{"compound": "Ta2Ga2C", "space_group": "P63/mmc", "system": "(0001) surface, slab: large", "method": "DFT (r2SCAN)", "adsorption energy of CO by r2SCAN [eV]": -0.96}
{"compound": "rhombohedral CaSnN2", "space_group": "R-3m", "method": "an estimate of Ce³⁺'s light (r2SCAN+U ΔSCF and a learned potential's force constants, scaled to measurement)", "estimated energy of Ce³⁺'s 5d-4f emission [eV]": 1.81}
{"compound": "trigonal Al35N36H3", "space_group": "P3m1", "system": "nitrogen vacancy (V_N)", "method": "the study of a defect in HSE06 (on r2SCAN's structures)", "defect's donor level by HSE06, below the conduction-band bottom [eV]": 1.36, "defect's acceptor level by HSE06, above the valence-band top [eV]": 3.77, "distance of the anion vacancy's deepest level from a band edge, by HSE06 [eV]": 1.36}
{"compound": "hexagonal SrPtSb", "space_group": "P-6m2", "method": "r2SCAN+rVV10", "density [g/cm³]": 8.44, "energy above competing phases [meV/atom]": 6, "cohesive energy [eV/atom]": 4.68, "states at Fermi level [per eV per atom]": 0.45}